Simulation summary

With RPBE, we obtain for S grain-boundary diffusion in fcc Ag along the Σ5 (310)[001] symmetric tilt boundary (remark: the same calculation in r2SCAN missed its lab check) an energy of substitutional S above the most favourable S configuration there of 0.00 eV, an energy of the S–vacancy complex on Ag sites above the most stable S configuration there of 0.29 eV and a relative energy of the S interstitial or interstitialcy, referenced to the most stable S state there of 0.13 eV.